Calculated properties

HF-treated TiO2 anatase (101) (bare before treatment, 1.7 HF/nm² adsorbed) (surface unit cell of 1.16 nm²) was studied in r²SCAN+rVV10 (remark: from a provisional projection), where its ICOHP(F-Ti), mean for added F bonded to 1 Ti equals -5.82 eV and its mean BO(F–Ti) by ICOBI, added F bonded to 1 Ti equals 0.85. Within r²SCAN+rVV10, TiN(111), with a full layer of O in the places of the next N, after adsorbing 6.5 F per nm² (surface unit cell of 0.93 nm²) (remark: a rebuilt layer, which a real surface needn't reach; from a provisional projection) is found to have an ICOHP(F-Ti), mean for added F bonded to 1 Ti of -6.47 eV and a mean BO(F–Ti) by ICOBI, added F bonded to 1 Ti of 0.98.